GGA-PBEsol run on SiZrO4 (space group R-3m) finished: hole effective mass m_h* harmonically averaged over directions = 0.923 m₀
r²SCAN run on rhombohedral perovskite AlLaO3 (remark: doubtful) finished: hole effective mass m_h* harmonically averaged over directions = 1.642 m₀
LDA run on Ga2Ge4O11 (space group P-1), on the lattice of In2Ge4O11 finished: hole effective mass m_h* harmonically averaged over directions = 3.457 m₀
PBE+D3(BJ) run on Mo4SSe7 (space group Pm), -1.2% uniaxial strain along [100] finished: hole effective mass m_h* harmonically averaged over directions = 0.946 m₀, strain energy per atom = 1.703 meV/atom, uniaxial tensile stress (negative in compression) = -2.219 GPa
r²SCAN run on SnHf2Sr3O9 (space group P-3m1) (remark: doubtful) finished: hole effective mass m_h* harmonically averaged over directions = 1.194 m₀
r²SCAN run on SnO2 (space group P3221) (remark: doubtful) finished: hole effective mass m_h* harmonically averaged over directions = 3.785 m₀
GGA-PBEsol run on HfCaS3 (space group P3m1) finished: hole effective mass m_h* harmonically averaged over directions = 0.566 m₀, Voigt–Reuss–Hill shear modulus = 23.34 GPa, Hill Young's modulus E_H = 63.19 GPa, elastic constant C11 = 116.8 GPa, elastic constant C12 = 77.22 GPa
rev-vdW-DF2 run on CdGe2I6 (space group P-3m1), +3% biaxial strain in the (0001) plane, other dimensions held (remark: doubtful) finished: hole effective mass m_h* harmonically averaged over directions = 0.874 m₀
GGA-PBE run on PdSrF4 (space group I4/mcm), on the lattice of BaPdF4 (remark: doubtful) finished: hole effective mass m_h* harmonically averaged over directions = 5.558 m₀
GFN1-xTB (tight binding) run on ordered WS1.75Se0.25 (space group P3m1), at 2 GPa finished: hole effective mass m_h* harmonically averaged over directions = 0.669 m₀
GGA-PBEsol run on Hf2ZrGeSi2N8 (space group C2) (remark: doubtful) finished: hole effective mass m_h* harmonically averaged over directions = 1.389 m₀
GGA-PBEsol run on PbZn2SeTe2 (space group Imm2) (remark: doubtful) finished: hole effective mass m_h* harmonically averaged over directions = 0.487 m₀
GGA-PBE run on cubic SrHfO3 (space group Pm-3m) (remark: doubtful) finished: hole effective mass m_h* harmonically averaged over directions = 1.264 m₀
GGA-PBEsol run on SnMg2SiP4 (space group I-4) finished: hole effective mass m_h* harmonically averaged over directions = 0.387 m₀
PW91 run on Hf2PbSrO6 (space group P4/mmm) (remark: doubtful) finished: hole effective mass m_h* harmonically averaged over directions = 1.585 m₀
GLLB-SC run on PdNa2C2 (space group P-3m1) (remark: doubtful) finished: hole effective mass m_h* harmonically averaged over directions = 0.821 m₀
GGA-PBE run on SnZnCdGeO6 (space group R3), +3.6% shear strain between [0001] and [1-100] (remark: doubtful) finished: hole effective mass m_h* harmonically averaged over directions = 2.418 m₀
r²SCAN run on Pb6S5Se (space group P-3m1), +1.5% biaxial strain in the (0001) plane finished: hole effective mass m_h* harmonically averaged over directions = 0.165 m₀
WC run on TiHf2S4Se2, sheet finished: hole effective mass m_h* harmonically averaged over directions = 0.158 m₀
SCAN run on ZnCd2MgO4 (space group Pm) finished: hole effective mass m_h* harmonically averaged over directions = 0.564 m₀
GGA-PBEsol run on ZnSiN2 (space group R3m) finished: hole effective mass m_h* harmonically averaged over directions = 0.560 m₀, Voigt–Reuss–Hill shear modulus = 93.57 GPa, Hill Young's modulus E_H = 240.3 GPa, elastic constant C11 = 335.7 GPa, elastic constant C12 = 122.5 GPa
GGA-PBE run on CoVSi (space group F-43m), -3% biaxial strain in the (001) plane finished: hole effective mass m_h* harmonically averaged over directions = 0.640 m₀, strain energy per atom = 27.24 meV/atom, direction-averaged in-plane stress σ_ip (positive for tension) = -11.26 GPa
GGA-PBEsol run on ordered In0.5Sc0.5N (space group P3m1) finished: hole effective mass m_h* harmonically averaged over directions = 0.521 m₀
GLLB-SC run on ordered WSe1.5Te0.5 (space group P-3m1), P-3m1 order with 24% unlike pairs finished: hole effective mass m_h* harmonically averaged over directions = 1.359 m₀